First-principles data

compound & system & method & remark & result \\
\hline
bare TiN(100) surface & reaction MoO2Cl2 → MoO2Cl* + Cl* at a full inhibitor layer of hexafluoroacetylacetone (enol) (bound by Hhfac → C5HO2F6* + ½ H2; 2.8 per nm²), less one molecule per cell,, cell footprint 1.78 nm², gas pressure set to 10 Pa & transition-state theory on optB88-vdW//r2SCAN+rVV10 & not checked against measurements; its electronic state is in doubt; with estimated vibrations & log10 of the first-order rate constant for reaction of the adsorbed species, in s⁻¹, at 400 °C 8.2 \\
a-HfO₂ with an OH site density of 6.7 sites/nm² & reaction Ge2H6 → GeH2(GeH3)* + H*, cell footprint 1.19 nm², gas pressure set to 10 Pa & transition-state theory on HSE06-D3(BJ)//r2SCAN+rVV10 & r2SCAN+rVV10 missed its lab check on sticking probabilities; one patch of a glass that a learned potential made; other bonds change too; the product can fall back, so it assumes a further step that takes 1 s; the product is barely a minimum; with estimated vibrations & log10 of the site-normalized net reaction rate in s⁻¹ at 150 °C, with competing channels neglected -21.4; log10 of the site-normalized net reaction rate in s⁻¹ at 250 °C, with competing channels neglected -19.8; log10 of the site-normalized net reaction rate in s⁻¹ at 350 °C, with competing channels neglected -18.7; log10 of the site-normalized net reaction rate in s⁻¹ at 450 °C, with competing channels neglected -18.0 \\